Calculations on TiO2-II (Pbcn) with PBE yield a hole effective mass mh* harmonically averaged over directions of 1.523 mₑ. When TiO2 (anatase, I41/amd) is measured, the hole mass is 0.8 m_e.

With optB86b-vdW, we obtain for TiPtS₂Se₂ (Pm, no. 6) a hole effective mass mh* harmonically averaged over directions of 0.658 mₑ.